First-principles data

formula  system  method  remark  result
interstitial O in amorphous In-Ga oxide (In:Ga = 3:1)  at a site where it rests at charge 0 as a peroxide ion, with O bonded to In at 2.18 Å, In at 2.20 Å, In at 2.37 Å, and O bonded to Ga at 2.14 Å, In at 2.19 Å  HSE06  a learned potential made the glass; not checked against measurements, and a related check on crystals missed; a single hole may be bound too weakly; one site in one model  (0/-) CTL below the CBM -0.29 eV; (-/2-) CTL below the CBM 1.27 eV; (0/-) CTL above the VBM 2.59 eV; (-/2-) CTL above the VBM 1.02 eV
Gd–Si co-doped polar o-phase Hf0.5Zr0.5O2 (Pca2_1) with Gd on 12.5% and Si on 6.25% of cation sites, compensated by vacancies on 3.12% of O sites  unstressed, one Hf13Zr13Gd4Si2O62 SQS, uniform polarization inversion, SA-type oxygen displacement across the cation planes, Pbcm structure on the path  r2SCAN+rVV10  a more distorted form of the stress-free polar phase is lower  anion switching displacement relative to the cations (mean) 0.786 Å; path-averaged effective charge of an anion -2.00 e